DFT results

HISS gives interstitial H near the interface of amorphous Al2O3 on β-Ga2O3(-201) (1.1 Å into the amorphous Al2O3 from interface 2, bonded to 1 O at charge +1, bonded to 1 Ga at charge -1) (remark: one site in one model; a metastable level in HSE06; the H stays a proton, with its electrons on the stack's own atoms; the same calculation in HSE06 missed its lab check) a charge transition level (CTL) 0/-1 with the β-Ga2O3 VBM set to zero of 3.31 eV.